First-principles data

When Li on In's site in stannite CuZn2InS4 (I-42m) is calculated with the study of a defect (r²SCAN, along one configuration coordinate), the defect emission linewidth (FWHM) at room temperature is 0.19 eV.

When a N dopant on an O site in wolframite-type TaScO4 (P2/c) is calculated with the study of a defect (r²SCAN, along one configuration coordinate), the defect emission linewidth (FWHM) at room temperature is 0.70 eV and the total Huang-Rhys (HR) factor of the defect centre is 22.0.

We ran the study of a defect (r²SCAN, along one configuration coordinate) on a Ni dopant on a B site in hexagonal BaGaBO3F2 (P63/m) and found that its defect emission linewidth (FWHM) at room temperature is 0.71 eV and its total Huang-Rhys (HR) factor of the defect centre is 25.3.

We ran the study of a defect (r²SCAN+rVV10, along one configuration coordinate) on a vanadium dopant on a W site in hexagonal ordered W0.75Mo0.25Se2 (P-6m2) and found that its defect emission linewidth (FWHM) at room temperature is 0.05 eV.

We ran the study of a defect (r²SCAN+rVV10, along one configuration coordinate) on Cu on Cd's site in MgCd3Te4 (Amm2) and found that its defect emission linewidth (FWHM) at room temperature is 0.20 eV.

We ran the study of a defect (r²SCAN+rVV10, along one configuration coordinate) on a Pt dopant on an In site in β-InSe and found that its defect emission linewidth (FWHM) at room temperature is 0.30 eV and its total Huang-Rhys (HR) factor of the defect centre is 20.0.

We ran the study of a defect (r²SCAN, along one configuration coordinate) on C on O's site in Ca2Nb2O7 (P21) and found that its defect emission linewidth (FWHM) at room temperature is 0.79 eV and its total Huang-Rhys (HR) factor of the defect centre is 12.7.

When a Co dopant on a Si site in 24R-SiC is calculated with the study of a defect (r²SCAN, along one configuration coordinate), the defect emission linewidth (FWHM) at room temperature is 0.38 eV and the total Huang-Rhys (HR) factor of the defect centre is 3.3.

We ran the study of a defect (r²SCAN, along one configuration coordinate) on an Ag dopant on a Be site in tetragonal Sn2BeMgP4 (I-4) and found that its defect emission linewidth (FWHM) at room temperature is 0.18 eV.

When Na on Mg's site in Mg3CdS4 (P-43m) is calculated with the study of a defect (r²SCAN, along one configuration coordinate), the defect emission linewidth (FWHM) at room temperature is 0.44 eV and the total Huang-Rhys (HR) factor of the defect centre is 20.1.

We ran the study of a defect (r²SCAN+rVV10, along one configuration coordinate) on an Au dopant on a Hg site in orthorhombic ordered Hg0.25Zn0.75Se (Pmn21) and found that its defect emission linewidth (FWHM) at room temperature is 0.23 eV and its total Huang-Rhys (HR) factor of the defect centre is 7.6.

When O on N's site in YAl7N8 (Cm) is calculated with the study of a defect (r²SCAN, along one configuration coordinate), the defect emission linewidth (FWHM) at room temperature is 0.77 eV and the total Huang-Rhys (HR) factor of the defect centre is 28.1.

When a Mn dopant on a Ti site in monoclinic TiPb4O6 (Cc) is calculated with the study of a defect (r²SCAN, along one configuration coordinate), the defect emission linewidth (FWHM) at room temperature is 0.72 eV and the total Huang-Rhys (HR) factor of the defect centre is 22.8.

When Sr on La's site in Ba3La4O9 (R3) is calculated with the study of a defect (r²SCAN, along one configuration coordinate), the defect emission linewidth (FWHM) at room temperature is 0.61 eV and the total Huang-Rhys (HR) factor of the defect centre is 26.8.

We ran the study of a defect (r²SCAN+rVV10, along one configuration coordinate) on a P dopant on a Se site in cubic Sc2GeSe4 (Fd-3m) and found that its defect emission linewidth (FWHM) at room temperature is 0.21 eV and its total Huang-Rhys (HR) factor of the defect centre is 5.8.

When a Bi dopant on a Se site in tetragonal ordered CdTe0.5Se0.5 (P-4m2) is calculated with the study of a defect (r²SCAN+rVV10, along one configuration coordinate), the defect emission linewidth (FWHM) at room temperature is 0.27 eV and the total Huang-Rhys (HR) factor of the defect centre is 21.0.